DFT results

Mg$_{4}$HfSnO$_{8}$ (#216), neutral lithium in an interstitial position (Li$_\text{i}$), 28-site supercell | TASK (remark: doubtful) | total spin moment per cell: 0.111 μB | largest local magnetic moment (spin contribution): 0.033 μB
SrN (#12) | r²SCAN+D3(BJ) | E$_{form}$: -0.71 eV atom⁻¹